First-principles data

Crystal	Space group	Functional	Result
modified pyrochlore F$_6$Fe$_2$Rb	-	HSE06 hybrid DFT	calculated band gap 1.49 eV
F$_6$LiNaPd$_2$	R3	HSE06 hybrid DFT	calculated least direct gap 3.88 eV